First-principles data

monoclinic hafnium(IV) oxide (#14), complex of substitutional Sn on the Hf site and the O vacancy, on O bonded to 3 Hf at 2.08 Å on average, magnetization 0 μB per cell at charge +2 and 1 μB per cell at charge +1, not the lowest-energy form at charge +2 by DFT-r2SCAN (remark: one charge is never the lowest (negative U)) -> configuration-coordinate difference ΔQ between the q = +2 and q = +1 equilibrium geometries 3.81 amu^½ Å, ΔR_max between charge states +2 and +1 0.26 angstrom
β-trisilicon tetranitride, substitutional Hf on the Si site, spin magnetic moments of 0 and 1 μB in charge states 0 and -1, respectively by HISS -> configuration-coordinate difference ΔQ between the q = 0 and q = -1 equilibrium geometries 2.44 amu^½ Å, ΔR_max between charge states 0 and -1 0.15 angstrom